First-principles data

BaSr3CaTe5 (Cm) was studied in HSE (remark: doubtful: it includes the strain energy of another functional's geometry), where its excess enthalpy over a mechanical mixture of C2/m BaCa₄Te₅ and C2/m BaSr₄Te₅ equals 4.583 meV/atom.